DFT results

[the Wannier-Mott model (on r2SCAN's masses and permittivity)] Zn3O2Se (Cmc21): radius of the exciton by the Wannier-Mott model = 25.2 Å, binding energy of the exciton by the Wannier-Mott model = 0.052 eV
[a learned potential, quasi-harmonic to first order, on a structure that the potential relaxed and DFT didn't] Bi3PdZr5 (P6_3/mcm): mean linear thermal expansion at 300 K by a learned potential = 10.5 10⁻⁶/K, mean linear thermal expansion from 300 to 1000 K by a learned potential = 10.8 10⁻⁶/K, mean Grüneisen parameter at 300 K by a learned potential = 1.99, thermal pressure coefficient at 300 K by a learned potential = 3.66 MPa/K, thermal expansion along a at 300 K by a learned potential = 9.0 10⁻⁶/K, thermal expansion along b at 300 K by a learned potential = 9.0 10⁻⁶/K
[r2SCAN] NbBaKO4 (I4mm): density = 5.06 g/cm³, cohesive energy = 5.83 eV/atom
[PBEsol] sodium orthoborate (Imm2): density = 2.43 g/cm³